At the vdW-DF2 level, a neutral strontium interstitial in monoclinic PdPt8CaSr2 (C2/m, #12) (36-atom cell) shows a density of electronic states g(E) within roughly 0.4 eV on either side of the Fermi level of 0.593 states/eV per atom.

At the r2SCAN-L level, Ta substituting for Yb in YbAu2 (I4/mmm) (1 in 9) shows a density of electronic states g(E) within roughly 0.4 eV on either side of the Fermi level of 0.349 states/eV per atom.

At the rev-vdW-DF2 level, Fe substituting for Pt (next to 3 Ca, 3 In, 1 La and 4 Pt) in CaLaPt4In2 (P-6m2) (1 in 16) shows a density of electronic states g(E) within roughly 0.4 eV on either side of the Fermi level of 0.518 states/eV per atom, a spin polarisation of the electronic states near the Fermi level of -15.96 % and a largest single-site spin moment (m_max) of 2.590 μ_B.

At the r2SCAN+rVV10 level, In substituting for Si (11-fold site) in Ni2Si (P-62m) (1 in 9) (remark: doubtful: the average over energy may be far from the value at the Fermi level itself, and can even change the other way) shows a density of electronic states g(E) within roughly 0.4 eV on either side of the Fermi level of 0.405 states/eV per atom.

At the HISS level, trigonal Ag2PdY3 (P-3m1, #164) shows a density of electronic states g(E) within roughly 0.4 eV on either side of the Fermi level of 0.541 states/eV per atom.

According to r2SCAN meta-GGA, tetragonal Al2PbGaPt12 (I4/mmm, #139) has a density of electronic states g(E) within roughly 0.4 eV on either side of the Fermi level of 0.528 states/eV per atom and an energy of mixing ΔE_mix (reference states: Pt6PbAl and Pt6GaAl, both in space group P4/mmm) of 13.57 meV per atom.

According to DFT (PBEsol), a neutral calcium vacancy in tetragonal Rh2YCa (P4/mmm, #123) (32-atom cell) has a density of electronic states g(E) within roughly 0.4 eV on either side of the Fermi level of 0.479 states/eV per atom.

According to HSE12, orthorhombic AgPtMo5Nb (Pmm2, #25) has a density of electronic states g(E) within roughly 0.4 eV on either side of the Fermi level of 0.711 states/eV per atom.

According to HSE06 hybrid DFT, YRuPbSi (P21/m) has a density of electronic states g(E) within roughly 0.4 eV on either side of the Fermi level of 0.289 states/eV per atom.

According to HSE06 hybrid DFT, a molybdenum atom occupying an aluminum lattice site in H-phase AlTi2N (1 in 8) has a density of electronic states g(E) within roughly 0.4 eV on either side of the Fermi level of 0.311 states/eV per atom.

At the MS-PBEl level, tetragonal BiAl2Pd9 (P4/mmm, #123) shows a density of electronic states g(E) within roughly 0.4 eV on either side of the Fermi level of 0.560 states/eV per atom.

According to r2SCAN meta-GGA, tetragonal PtNb2Si2 (P4/mbm, #127) has a density of electronic states g(E) within roughly 0.4 eV on either side of the Fermi level of 0.526 states/eV per atom.

According to PBEsol+SOC, an iron atom occupying a rhodium lattice site in tetragonal Cu3RhMg4 (P4/mmm, #123) (1 in 4) has a density of electronic states g(E) within roughly 0.4 eV on either side of the Fermi level of 0.443 states/eV per atom, a total magnetization of the cell of 2.507 μ_B, a largest single-site spin moment (m_max) of 2.400 μ_B and a max. abs. orbital moment on a single atom of 0.123 μ_B.

According to rev-vdW-DF2, a neutral tungsten vacancy in hexagonal NbWS4 (P-6m2, #187) (24-atom cell) has a density of electronic states g(E) within roughly 0.4 eV on either side of the Fermi level of 0.677 states/eV per atom.

According to DFT (PBEsol), a neutral scandium vacancy (8-fold site) in orthorhombic Sc3Mg5 (Cmmm, #65) (32-atom cell) has a density of electronic states g(E) within roughly 0.4 eV on either side of the Fermi level of 0.929 states/eV per atom.

According to r2SCAN+SOC, Au substituting for Ag in Ca2Pd3AgAs4 (P-4m2) (1 in 4) has a density of electronic states g(E) within roughly 0.4 eV on either side of the Fermi level of 0.340 states/eV per atom.